When CdTiO3 (α) is measured, the formation enthalpy is -294.42 kcal/mol (298 K). When CdTiO3 (space group R3c) is calculated with r2SCAN, the E_form is -2.52 eV atom⁻¹.